First-principles data

| Crystal | System | Theory | Remark | Result |
|---|---|---|---|---|
| silanol-terminated SiO2 (α-cristobalite, (101) face) with 4.9 single ≡Si–OH sites per nm² | N atom (in a molecule with no bond to the surface; bonded to 2 C and Hf; accepting an H bond from O; one of 3 alike) of intact adsorbed HfCp(NMe2)3, coverage 0.61 per nm² | r2SCAN ΔSCF on r2SCAN+rVV10 geometries | its lab check passed, but had no case like this | EB(N 1s) (adsorbate-free surface E_vac = 0, calibrated to one experimental line) 403.62 eV |
| NH2/NH-terminated β-Si3N4(0001) with 6.0 NH2 nm⁻² and 6.0 NH nm⁻² | N atom (in Cl2H3HfN2; bonded to H, N and Hf) of the adsorbed product of the step N-HfCl3* + N2H4 → N-HfCl2(NHNH2)* + HCl (earlier: HfCl4 binds at N-H and loses Cl as HCl), coverage 0.67 per nm² | r2SCAN ΔSCF on r2SCAN+rVV10 geometries | its lab check passed, but had no case like this; the product may have lower forms | EB(N 1s) (adsorbate-free surface E_vac = 0, calibrated to one experimental line) 402.20 eV; XPS chemical shift of N 1s from the substrate component 1.78 eV; initial-state N 1s chemical shift referenced to the substrate signal 1.18 eV; relaxation contribution to the N 1s chemical shift with respect to the substrate peak 0.60 eV |